crystal & space group & theory & result \\
\hline
Zn$_{2}$Ti$_{3}$O$_{8}$ & C2/m & DFT-r2SCAN & mean Bader basin volume (Zn) 10.6 Å³; mean Bader basin volume (Ti) 6.8 Å³; mean Bader basin volume (O) 12.8 Å³ \\
Pb2V2O7 & P21/c & DFT-r2SCAN & mean Bader basin volume (Pb) 21.1 Å³; mean Bader basin volume (V) 7.6 Å³; mean Bader basin volume (O) 15.4 Å³ \\
HfRhIrAl & I-4m2 & DFT-r2SCAN & mean Bader basin volume (Hf) 11.7 Å³; mean Bader basin volume (Rh) 19.4 Å³; mean Bader basin volume (Ir) 24.0 Å³; mean Bader basin volume (Al) 6.6 Å³ \\
SrB4Se7 & Pmn21 & DFT-r2SCAN & mean Bader basin volume (Sr) 20.4 Å³; mean Bader basin volume (B) 6.9 Å³; mean Bader basin volume (Se) 26.3 Å³ \\
Ca$_{6}$Sn$_{2}$NS & Fm$\bar{3}$m & r²SCAN+rVV10 & mean Bader basin volume (Ca) 15.2 Å³; mean Bader basin volume (Sn) 59.6 Å³; mean Bader basin volume (N) 19.3 Å³; mean Bader basin volume (S) 29.9 Å³ \\
CuGaI3Cl & P1 & r²SCAN+rVV10 & mean Bader basin volume (Cu) 16.2 Å³; mean Bader basin volume (Ga) 14.5 Å³; mean Bader basin volume (I) 45.0 Å³; mean Bader basin volume (Cl) 32.6 Å³ \\
BiNi$_{2}$Te$_{2}$ & R$\bar{3}$m & r²SCAN+rVV10 & mean Bader basin volume (Bi) 24.9 Å³; mean Bader basin volume (Ni) 13.9 Å³; mean Bader basin volume (Te) 28.4 Å³ \\
La$_{6}$InTe$_{5}$ & C2/m & r²SCAN+rVV10 & mean Bader basin volume (La) 25.1 Å³; mean Bader basin volume (In) 43.7 Å³; mean Bader basin volume (Te) 43.1 Å³ \\